Computed values

formula & case & functional & remark & common logarithm of the reaction frequency per free site in s⁻¹ at 25 °C, gas supplied at 1 Torr & common logarithm of the reaction frequency per free site in s⁻¹ at 250 °C, gas supplied at 1 Torr & common logarithm of the reaction frequency per free site in s⁻¹ at 600 °C, gas supplied at 1 Torr \\
\hline
silicon (100)-(2×1) with a single hydrogen on each dimer atom & etch step (*Si)2(*SiH)SiH + H2(g) → (*Si)2SiH2 + *SiH2 (H2 breaking the Si-Si dimer bond), cell area 1.18 nm² & transition-state theory on RPBE//r2SCAN+rVV10 & r2SCAN+rVV10 missed its lab check on barriers & -40.0 & -20.8 & -10.6 \\